Computed values

amorphous SiO2 with 4.1 OH per nm², reaction Ru(tmm)(CO)3 → Ru(tmm)(CO)2* + CO (Ru(tmm)(CO)3 = tricarbonyl(trimethylenemethane)ruthenium) at a full inhibitor layer of trimethoxy(phenyl)silane (bound by SiPh(OMe)3 + H* → SiC8H11O2* + CH4O; 2.1 per nm²), less one molecule per cell,, 1.45 nm² cell, gas at 10 Pa | transition-state theory on HSE06-D3(BJ)//r2SCAN+rVV10 (remark: not checked against measurements; an unconfirmed saddle; one patch of a glass that a learned potential made; the reference layer relaxed to a lower form; the slab has a lower form; with estimated vibrations) | log10[k(250 °C)/s⁻¹] for the adsorbed precursor state reacting: -4.9
OH-terminated amorphous Al2O3 (7.2 OH nm⁻²), reaction O-[C3H9Si]* + MoOF4 → O-MoOF3* + [C3H9Si]F at a full inhibitor layer of (dimethylamino)trimethylsilane (bound by SiMe3(NMe2) + H* → SiC3H9* + C2H7N; 2.7 per nm²), less one molecule per cell,, 1.11 nm² cell, gas at 10 Pa | transition-state theory on rev-vdW-DF2//r2SCAN+rVV10 (remark: not checked against measurements; an unconfirmed saddle; one patch of a glass that a learned potential made; the slab has a lower form; with estimated vibrations) | log10[k(400 °C)/s⁻¹] for the adsorbed precursor state reacting: 4.7
pristine Ru(0001), reaction [C6H6N]* + Ru(C6H6)(chd) → [C6H6N]Ru(C6H6)* + chd (Ru(C6H6)(chd) = (benzene)(1,3-cyclohexadiene)ruthenium) at a full inhibitor layer of aniline (bound by aniline → C6H6N* + ½ H2; 1.9 per nm²), 1.57 nm² cell, gas at 10 Pa | transition-state theory on rev-vdW-DF2//r2SCAN+rVV10 (remark: not checked against measurements; from a constrained structure, not a true saddle; the true top may be higher; with estimated vibrations) | log10[k(250 °C)/s⁻¹] for the adsorbed precursor state reacting: -0.2
a-Si3N4 surface bearing 4.3 NH2 groups and 4.3 NH groups per nm², reaction HfI4 → HfI3* + I*, 1.16 nm² cell, gas at 10 Pa | transition-state theory on HSE06-D3(BJ)//r2SCAN+rVV10 (remark: r2SCAN+rVV10 missed its lab check on sticking probabilities; includes a surface proton's move; its edge-sharing tetrahedra may be unusually reactive; one patch of a glass that a learned potential made; the saddle may be that of another motion; the slab has a lower form; with estimated vibrations) | log10[k(250 °C)/s⁻¹] for the adsorbed precursor state reacting: -6.7
amorphous HfO2 with 6.7 OH per nm², reaction O-H* + Hf(MeCp)2Me2 → O-Hf(MeCp)Me2* + MeCpH (Hf(MeCp)2Me2 = dimethylbis(methylcyclopentadienyl)hafnium), 1.19 nm² cell, gas at 10 Pa | transition-state theory on ωB97M-V//r2SCAN+rVV10 (remark: r2SCAN+rVV10 missed its lab check on sticking probabilities; a lower path may exist; crowded by its periodic images; one patch of a glass that a learned potential made; with estimated vibrations) | log10[k(250 °C)/s⁻¹] for the adsorbed precursor state reacting: -3.6